CsLi2Sb (Pmmn)
functional: HSE06 hybrid DFT
computed lowest direct band-gap energy E_dir: 1.403 eV

Pd5CuSe8 (I-4m2), neutral Se vacancy defect (next to 1 Cu and 3 Pd), supercell of 28 atoms
functional: DFT (PBEsol)
mean density of states in a window of roughly ±0.4 eV centred on EF: 0.486 states/eV per atom

GdPdBi (F-43m), (110)-oriented surface, 11.8 Å thick film
functional: r2SCAN meta-GGA
net magnetic moment μ: 2.34 Bohr magnetons per atom

Pb3Sn3S2Se4 (P-3m1), (10-10)-oriented surface, 3.6 Å thick film
functional: HISS
ionization potential: 5.08 eV